Computed values

a 2-atom Pd cluster on hydroxylated monoclinic HfO2(-111), with 2.3 terminal OH and 2.3 bridging OH per nm², lowest form found, unreacted with the surface by HSE06+D3(BJ)//r2SCAN+rVV10 (remark: the same calculation in r2SCAN+rVV10 missed its lab check) -> binding energy per atom against isolated adatoms (positive if bound) -0.17 eV, energy to detach one atom as an isolated adatom -0.34 eV, binding energy per atom against free atoms (positive if bound) 2.00 eV
amorphous SiO2 network averaging 1/6 OH group per Si atom (model stoichiometry Si36O75H6), reaction Si-OH + HBr → Si-Br + H2O of one molecule with one Si-OH bond, single site chosen for low TS energy, bond length: 1.62 Å, attacked Si coordination: 4 O, leaving O coordination: 1 H + 1 Si, bond angle at that O: 124° by r2SCAN on r2SCAN+rVV10 geometries (remark: not checked against measurements; the glass is a bond-switching model) -> energy of the molecule beside the bond before it reacts (relative to the free gas and the empty glass) 0.23 eV
amorphous InGaZnO4 with 6.9 OH/nm², band of the Ga-O stretch of OH bonded to Ga (the higher in wavenumber of 2 such; one mode per cell) at the reacting site before the step O-H* + WF6 → O-WF5* + HF, cell covering 1.2 square nanometres by r2SCAN+rVV10 (remark: one small patch, and a learned potential made the glass) -> mean length of the stretching bonds 1.789 Å, Cartesian force constant between the bond's two atoms (along the bond) 19.8 eV/Å²
amorphous In-Ga-Zn oxide (In:Ga:Zn = 5:1:6), O atom (neighbours In at 2.11 Å (which has 5 O), In at 2.16 Å (5 O), In at 2.19 Å (6 O), Zn at 2.19 Å (5 O)), defect-free, quenched sample 5, 1 eV broadening, energy scale calibrated to ZnO's measured peak by r2SCAN with a full core hole (remark: such values missed their lab check; a learned potential made the glass) -> onset of the O K-edge absorption (where the cross-section reaches 0.25 Mb) 531.81 eV, centroid of the O K-edge absorption (over 528 to 548 eV) 538.23 eV, peak energy of the O K-edge absorption (1st of 2 peaks) 533.8 eV, peak energy of the O K-edge absorption (2nd of 2 peaks) 537.6 eV